Simulation summary

Within DFT (r2SCAN), CuCo₂FeCr₈S₁₆ in No. 160 is found to have an E_form of -0.94 eV atom⁻¹.
La₂MgAlO₆ in No. 148 was studied in DFT (r2SCAN), where its real part ε1 of the complex permittivity for 633 nm light equals 1.8 and its imaginary part of the dielectric function at 633 nm equals 0.64.
Within DFT (r2SCAN), SrPtAuGa2 in P4/nmm is found to have an incompressibility of 93 GPa.
SrLaCuGaO₅ in No. 9 was studied in r2SCAN shifted to the HSE06 gap, where its refractive index at 589 nm normal to the bc plane equals 1.91, its nc(589 nm) equals 2.13 and its index of refraction along b at a wavelength of 589 nm equals 2.16.